DFT results

We ran HSE06 on the Hf_{Al}-La_{Al} complex in alpha-Al2O3 (charge +2, spin 1/2, about C1 symmetry, nucleus: Al with 6 O at 1.77 to 2.23 Å, 2.23 Å from the atom with the most spin) and found that its e²qQ/h of ²⁷Al is -8.24 MHz, its nuclear quadrupole coupling asymmetry η is 0.77, its Voronoi spin population of the atom is -0.006 electrons, its Ns↑ − Ns↓ in the atom's PAW sphere is -0.002 electrons, its p-orbital spin population in the atom's PAW sphere is -0.004 electrons and its d contribution to the site's PAW-sphere spin magnetisation is -0.001 electrons. When the B_{Al}-Si_{Al} complex in AlN (charge 0, spin 1/2, about C1 symmetry, nucleus: Al with 4 N at 1.88 to 1.95 Å, 3.21 Å from the atom with the most spin) is calculated with PBEsol on HSE06 geometries, the e²qQ/h of ²⁷Al is -4.12 MHz and the Voronoi spin population of the atom is 0.024 electrons.